Computed values

Crystal, Symmetry, System, lab value, Method, Remark, Result
orthorhombic TaNbAsP, "Pmm2, No. 25", -, -, r2SCAN, doubtful, density of states within about 0.2 eV of the Fermi level 0.131 states/eV per atom
monoclinic Ta3NiSi4, "Pm, No. 6", -1.5% equibiaxial strain in (001), -, PBEsol, "doubtful: the average over energy may be far from the value at the Fermi level itself, and can even change the other way", density of states within about 0.2 eV of the Fermi level 0.411 states/eV per atom
tetragonal NaTi2CAs, "P4mm, No. 99", -1.2% [100] uniaxial strain, -, RPBE, doubtful, density of states within about 0.2 eV of the Fermi level 0.448 states/eV per atom
monoclinic Co4NiRuCu2, "P2/m, No. 10", -, -, PBE, -, density of states within about 0.2 eV of the Fermi level 1.209 states/eV per atom; spin polarisation near the Fermi level -50.91 %; largest spin moment on one atom 1.733 μB
monoclinic WMo3N4, "P2/m, No. 10", +1% [010] uniaxial strain, -, PBEsol, -, "density of states within about 0.2 eV of the Fermi level 0.433 states/eV per atom; energy relative to the unstrained cell 1.387 meV/atom; uniaxial stress, positive in tension 4.948 GPa"
monoclinic Sn4PbGe3, "Pm, No. 6", [010]–[001] shear strain: +0.75%, -, LAK, -, density of states within about 0.2 eV of the Fermi level 0.049 states/eV per atom
FeNiBAs, Pm, at 6 GPa, -, RPBE, -, density of states within about 0.2 eV of the Fermi level 0.530 states/eV per atom; spin polarisation near the Fermi level -26.88 %; largest spin moment on one atom 0.959 μB
monoclinic CoPd2NiGe4, "Pm, No. 6", pressurized to 6 GPa, -, LDA, -, density of states within about 0.2 eV of the Fermi level 0.298 states/eV per atom
orthorhombic nickel monosilicide, "Pmmn, No. 59", "ε_biax = +3.6% in the (010) plane, all other strains zero", -, PBEsol, -, "density of states within about 0.2 eV of the Fermi level 0.306 states/eV per atom; mean Fermi velocity 5.701 10⁵ m/s; energy relative to the unstrained cell 34.90 meV/atom; mean in-plane stress, positive in tension 12.55 GPa"
AgCuNiSn, Pmm2, -, -, vdW-DF-C09, -, density of states within about 0.2 eV of the Fermi level 0.447 states/eV per atom
rhombohedral MnRu4, "R-3m, No. 166", constrained to the MnFe4 lattice, -, LDA (VWN), -, density of states within about 0.2 eV of the Fermi level 0.803 states/eV per atom
trigonal AuInSn2, "P-3m1, No. 164", -, -, r2SCAN, -, density of states within about 0.2 eV of the Fermi level 0.325 states/eV per atom; mean Fermi velocity 9.659 10⁵ m/s
Co3PtGeSi3, Pm, on the lattice of Co3NiGeSi3, -, PBEsol, -, density of states within about 0.2 eV of the Fermi level 0.316 states/eV per atom
TaNbC2, R-3m, -, -, r2SCAN, -, density of states within about 0.2 eV of the Fermi level 0.321 states/eV per atom; mean Fermi velocity 8.018 10⁵ m/s
tetragonal IrCoAl2, "I4/mmm, No. 139", -, -, MS2, -, density of states within about 0.2 eV of the Fermi level 0.333 states/eV per atom
orthorhombic Ti2TaNi2PdGe3, "Amm2, No. 38", +1.5% equibiaxial strain in (001), -, PBE, "doubtful: the average over energy may be far from the value at the Fermi level itself, and can even change the other way", density of states within about 0.2 eV of the Fermi level 0.540 states/eV per atom
monoclinic Pd4Au3Ag, "C2/m, No. 12", +3% equibiaxial strain in (100), -, PBE, -, "density of states within about 0.2 eV of the Fermi level 0.606 states/eV per atom; mean in-plane stress, positive in tension 3.786 GPa"
niobium diselenide, -, two-dimensional structure, -, PBE, -, density of states within about 0.2 eV of the Fermi level 0.866 states/eV per atom
orthorhombic PdAuIn8, "C222, No. 21", -, -, revTPSS, doubtful, density of states within about 0.2 eV of the Fermi level 0.451 states/eV per atom
tetragonal AgAuSn, "I4mm, No. 107", -, -, PBE, -, density of states within about 0.2 eV of the Fermi level 0.270 states/eV per atom
trigonal GeSi4C, "P3m1, No. 156", -1% equibiaxial strain in (0001), -, LDA, -, density of states within about 0.2 eV of the Fermi level 0.145 states/eV per atom
NbCo2Pt, P4/mmm, on the lattice of NbCo2Ni, -, r2SCAN, -, density of states within about 0.2 eV of the Fermi level 0.282 states/eV per atom; mean Fermi velocity 4.224 10⁵ m/s; spin polarisation near the Fermi level -64.58 %; largest spin moment on one atom 0.645 μB
PtMoS4, P2/m, -, -, PBE, -, density of states within about 0.2 eV of the Fermi level 0.560 states/eV per atom
CuCrTe2, P-4m2, -1% uniaxial strain along [100], -, LDA, -, density of states within about 0.2 eV of the Fermi level 0.483 states/eV per atom; spin polarisation near the Fermi level 99.49 %; largest spin moment on one atom 3.528 μB
L10 FeNi, P4/mmm, at 10 GPa, "Fe0.5Ni0.5 (alloy, Fm-3m) at ambient pressure: ordered moment 2.54 μB (single crystal, for Fe, 300 K, disordered, neutron scattering)", PBEsol, -, density of states within about 0.2 eV of the Fermi level 0.597 states/eV per atom; mean Fermi velocity 4.581 10⁵ m/s; spin polarisation near the Fermi level -27.74 %; largest spin moment on one atom 2.498 μB
rhombohedral PtNiO2, "R-3m, No. 166", -, -, PBEsol, not the ground state, density of states within about 0.2 eV of the Fermi level 0.505 states/eV per atom; spin polarisation near the Fermi level 59.13 %; largest spin moment on one atom 0.813 μB
CuPt-ordered InGaSb2, R3m, +2% biaxial strain in the (11-20) plane, -, WC, -, density of states within about 0.2 eV of the Fermi level 0.027 states/eV per atom
cubic zinc phosphide, "Pn-3m, No. 224", constrained to the Zn3As2 lattice, -, PBEsol, doubtful, density of states within about 0.2 eV of the Fermi level 0.157 states/eV per atom
cubic Ca3Pb, "Pm-3m, No. 221", -, -, PBEsol, "doubtful: the average over energy may be far from the value at the Fermi level itself, and can even change the other way", density of states within about 0.2 eV of the Fermi level 0.665 states/eV per atom; mean Fermi velocity 1.754 10⁵ m/s
hexagonal molybdenum phosphide, -, -1% [11-20] uniaxial strain, -, PBE, -, "density of states within about 0.2 eV of the Fermi level 0.376 states/eV per atom; mean Fermi velocity 6.388 10⁵ m/s; energy relative to the unstrained cell 1.263 meV/atom; uniaxial stress, positive in tension -2.799 GPa"
hexagonal Au3Ag3Sn2, "P-6m2, No. 187", -, -, PBE+D3, doubtful, density of states within about 0.2 eV of the Fermi level 0.254 states/eV per atom
cubic Ca3GeAs, "Pm-3m, No. 221", -, -, PBE, -, density of states within about 0.2 eV of the Fermi level 0.937 states/eV per atom; shear modulus (Hill average) 18.85 GPa; Young's modulus (Hill average) 47.36 GPa; elastic constant C11 78.32 GPa; elastic constant C12 9.33 GPa; elastic constant C44 12.28 GPa